thiospinel CuTi2S4 (space group Fd-3m, cubic), +1% biaxial strain in the (001) plane
functional: r²SCAN
volumetric mass density: 3.809 g/cm³
average distance from each atom to its closest neighbor: 2.307 Å
shortest Cu–neighbor distance in the first coordination shell: 2.252 Å
longest Cu bond length in the first coordination shell: 2.252 Å
perpendicular strain ε⊥ along the (001) normal: -1.075 %